First-principles data

According to PBE0-D3(BJ)//ωB97X-D3(BJ), the gas-phase ion-pair process e⁻ + IrO(OH) → IrO⁺ + OH⁻ + e⁻ (remark: not checked against measurements) has a thermochemical threshold energy at 0 K of 12.02 eV.

According to r²SCAN-D4//ωB97X-D3(BJ), dissociative electron attachment to gas-phase Rh(CO)3(NO) forming NO⁻ and Rh(CO)3 (remark: not checked against measurements; the double hybrid and the other functionals disagree) has a thermochemical threshold energy at 0 K of 1.64 eV.

At the ωB97M-V//ωB97X-D3(BJ) level, the gas-phase dissociative electron attachment e⁻ + FeCpCl(CO)2 → FeCp(CO)2⁻ + Cl (remark: not checked against measurements; far from the other functionals; the double hybrid and the other functionals disagree) shows a thermochemical threshold energy at 0 K of 2.05 eV.

According to r²SCAN-D4//ωB97X-D3(BJ), the gas-phase dissociative electron attachment e⁻ + ZnHMe → ZnMe + H⁻ (remark: not checked against measurements) has a thermochemical threshold energy at 0 K of 2.62 eV.